Calculated properties

Q: What does r2SCAN give for the copper–gallium complex (Cu_Zn–Ga_Zn) in zincite (OZn) (charge state 0) (remark: such values missed their lab check, which had only other elements)?
A: The initial-state Zn 2p binding-energy shift from the perfect crystal (one atom 2.7 Å from the defect's centre) is 0.08 eV, the initial-state Zn 2p binding-energy shift from the perfect crystal (one atom 2.8 Å from the defect's centre) is 0.00 eV, the initial-state Zn 2p binding-energy shift from the perfect crystal (one atom 3.5 Å from the defect's centre) is -0.12 eV, the initial-state Zn 2p binding-energy shift from the perfect crystal (one atom 4.0 Å from the defect's centre) is -0.03 eV, the initial-state Zn 2p binding-energy shift from the perfect crystal (one atom 4.1 Å from the defect's centre, the lower in value of 2 sorts there) is -0.17 eV and the initial-state Zn 2p binding-energy shift from the perfect crystal (one atom 4.1 Å from the defect's centre, the higher in value of 2 sorts there) is -0.10 eV.